Calculated properties

[HSE06 on r2SCAN geometries] a-InGaZnO (In:Ga:Zn = 4:1:1), O atom (bonded to 2 In and 1 Ga at 1.82 to 2.14 Å), pristine structure from quench run 5 (remark: such values missed their lab check; a learned potential made the glass; the sign means little, as η is near 1): electric quadrupole coupling constant C_Q of the O-17 nucleus = 4.86 MHz
[r2SCAN + transition-state theory] interstitial H in amorphous In-Ga-O with an In/Ga atomic ratio of 1/2, number of atoms: 180, sample index: 1 (remark: a learned potential made the glass; not checked against measurements): ratio of proton to deuteron diffusivity at 100 °C = 1.7, ratio of proton to deuteron diffusivity at 200 °C = 1.5, ratio of proton to deuteron diffusivity at 300 °C = 1.4, ratio of proton to deuteron diffusivity at 400 °C = 1.4